{"formula": "GaCl₂⁺ + NiPr₂ + 2e⁻ channel in electron ionization of gas-phase GaCl₂(NiPr₂)", "xc": "B2GP-PLYP-D3(BJ)//ωB97X-D3(BJ)", "remark": "not checked against measurements", "0 K thermochemical threshold energy [eV]": 11.37}
{"formula": "gas-phase dissociative electron attachment e⁻ + MnEt(CO)5 → Mn(CO)5⁻ + C2H5", "xc": "r²SCAN-D4//ωB97X-D3(BJ)", "remark": "not checked against measurements; the double hybrid and the other functionals disagree", "0 K thermochemical threshold energy [eV]": -1.19}
{"formula": "gas-phase dissociative electron attachment e⁻ + Cu(acac)(NMe3) → Cu(NMe3) + acac⁻", "case": "acac: acetylacetonato", "xc": "ωB97M-V//ωB97X-D3(BJ)", "remark": "not checked against measurements", "0 K thermochemical threshold energy [eV]": 1.38}
{"formula": "gas-phase dissociative electron attachment e⁻ + AsMe2(OtBu) → AsMe(OtBu) + CH3⁻", "xc": "B2GP-PLYP-D3(BJ)//ωB97X-D3(BJ)", "remark": "not checked against measurements", "0 K thermochemical threshold energy [eV]": 2.66}
{"formula": "the gas-phase ion-pair formation e⁻ + LaCl3(NMe3) → LaCl2(NMe3)⁺ + Cl⁻ + e⁻", "xc": "PBE0-D3(BJ)//ωB97X-D3(BJ)", "remark": "not checked against measurements", "0 K thermochemical threshold energy [eV]": 7.02}
{"formula": "gas-phase DEA channel Co(SiH₃)(CO)₃ + e⁻ → Co(SiH₃)(CO)₂⁻ + CO", "xc": "CCSD(T)//ωB97X-D3(BJ)", "remark": "not checked against measurements; some of this molecule's thresholds have a large triples correction; spin-contaminated", "0 K thermochemical threshold energy [eV]": 0.14}
{"formula": "gas-phase dissociative electron attachment e⁻ + Hf(OMe)4(NMe3) → Hf(OMe)3(NMe3)⁻ + OCH3", "xc": "PBE0-D3(BJ)//ωB97X-D3(BJ)", "remark": "not checked against measurements", "0 K thermochemical threshold energy [eV]": 5.08}
{"formula": "gas-phase dissociative electron attachment e⁻ + Ga(NH2)(NHtBu)2 → Ga(NH2)(NHtBu)⁻ + NHtBu", "xc": "ωB97M-V//ωB97X-D3(BJ)", "remark": "not checked against measurements", "0 K thermochemical threshold energy [eV]": 1.99}
{"formula": "dissociative attachment of a free electron to AsH₂(NiPr₂) (gas phase, products AsH(NiPr₂)⁻ and H)", "xc": "CCSD(T)//ωB97X-D3(BJ)", "remark": "not checked against measurements", "0 K thermochemical threshold energy [eV]": 1.85}
{"formula": "the gas-phase dissociative electron attachment e⁻ + P(NH2)(OtBu)2 → P(OtBu)2 + NH2⁻", "xc": "r²SCAN-D4//ωB97X-D3(BJ)", "remark": "not checked against measurements", "0 K thermochemical threshold energy [eV]": 2.81}
{"formula": "the gas-phase dissociative ionization e⁻ + WO2(OMe)2 → WO(OMe)2 + O⁺ + 2 e⁻", "xc": "CCSD(T)//ωB97X-D3(BJ)", "remark": "not checked against measurements", "0 K thermochemical threshold energy [eV]": 20.40}
{"formula": "gas-phase dissociative electron attachment e⁻ + AlMe2(OCH2CF3) → AlMe(OCH2CF3) + CH3⁻", "xc": "CCSD(T)//ωB97X-D3(BJ)", "remark": "not checked against measurements", "0 K thermochemical threshold energy [eV]": 3.51}
{"formula": "the gas-phase ion-pair formation e⁻ + TiH(NHMe)3 → TiH(NHMe)2⁻ + NHMe⁺ (rearranged) + e⁻", "xc": "CCSD(T)//ωB97X-D3(BJ)", "remark": "not checked against measurements", "0 K thermochemical threshold energy [eV]": 9.69}
{"formula": "[M − Cl]⁻ channel of gas-phase DEA to M = WCl₅(py), yielding WCl₄(py)⁻", "case": "py: pyridine", "xc": "r²SCAN-D4//ωB97X-D3(BJ)", "remark": "not checked against measurements", "0 K thermochemical threshold energy [eV]": 0.98}
{"formula": "gas-phase dissociative ionization e⁻ + Ti(SiMe3)(OMe)3 → Ti(SiMe3)(OMe)2⁺ (rearranged) + OCH3 + 2 e⁻", "xc": "PBE0-D3(BJ)//ωB97X-D3(BJ)", "remark": "not checked against measurements", "0 K thermochemical threshold energy [eV]": 10.18}
{"formula": "gas-phase dissociative ionization e⁻ + Co(acac)(C2H4) → Co(acac) + C2H4⁺ + 2 e⁻", "case": "acac: acetylacetonato", "xc": "ωB97M-V//ωB97X-D3(BJ)", "remark": "not checked against measurements", "0 K thermochemical threshold energy [eV]": 11.82}
{"formula": "ScCl₂⁻ formation by dissociative electron capture on gas-phase Sc(iPr)Cl₂, with loss of neutral iPr", "xc": "PBE0-D3(BJ)//ωB97X-D3(BJ)", "remark": "not checked against measurements", "0 K thermochemical threshold energy [eV]": 1.20}
{"formula": "dissociative electron attachment to gas-phase SbCl₃(THF) yielding Cl⁻ and SbCl₂(THF)", "case": "thf: tetrahydrofuran", "xc": "r²SCAN-D4//ωB97X-D3(BJ)", "remark": "not checked against measurements", "0 K thermochemical threshold energy [eV]": -0.12}
{"formula": "ionizing collision of an electron with a free GeF₄(OH₂) molecule producing GeF₃(OH₂) + F⁺ + 2e", "xc": "CCSD(T)//ωB97X-D3(BJ)", "remark": "not checked against measurements", "0 K thermochemical threshold energy [eV]": 22.70}
{"formula": "ionizing collision of an electron with a free NbCl₅(AsH₃) molecule producing NbCl₄(AsH₃) + Cl⁺ + 2e", "xc": "CCSD(T)//ωB97X-D3(BJ)", "remark": "not checked against measurements", "0 K thermochemical threshold energy [eV]": 15.82}
{"formula": "gas-phase dissociative ionization e⁻ + ZrF(NMe2)2 → ZrF(NMe2) + NMe2⁺ (rearranged) + 2 e⁻", "xc": "PBE0-D3(BJ)//ωB97X-D3(BJ)", "remark": "not checked against measurements; a ground state's spin is unsure", "0 K thermochemical threshold energy [eV]": 9.83}
{"formula": "gas-phase dissociative electron attachment e⁻ + BMe3(SMe2) → BMe2(SMe2) + CH3⁻", "xc": "PBE0-D3(BJ)//ωB97X-D3(BJ)", "remark": "not checked against measurements", "0 K thermochemical threshold energy [eV]": 3.67}
{"formula": "gas-phase dissociative electron attachment e⁻ + CoCp(NMe3) → CoCp⁻ + NMe3", "xc": "ωB97M-V//ωB97X-D3(BJ)", "remark": "not checked against measurements; a structure keeps a stray imaginary mode", "0 K thermochemical threshold energy [eV]": 0.71}
{"formula": "gas-phase dissociative ionization e⁻ + BMe2(dmp) → BMe(dmp) + CH3⁺ + 2 e⁻", "case": "dmp: 3-dimethylaminopropyl", "xc": "CCSD(T)//ωB97X-D3(BJ)", "remark": "not checked against measurements", "0 K thermochemical threshold energy [eV]": 13.86}